At the HSE06 level, Li4Pb2SnGeS4Se4 in P2 (remark: doubtful: it includes the strain energy of another functional's geometry) shows an energy of mixing from Li2PbSnS2Se2 and Li2PbGeS2Se2 in the P2 structure of 4.297 meV/atom.